Simulation summary

Cu diffusion along the Σ7 (321)[-111] symmetric tilt grain boundary in fcc Au by RPBE (remark: the same calculation in r2SCAN missed its lab check; may depend on the cell's width) -> migration barrier of the Cu interstitial or interstitialcy (along [-111]) 0.70 eV, migration barrier of the Cu interstitial or interstitialcy (along [1-45]) 0.70 eV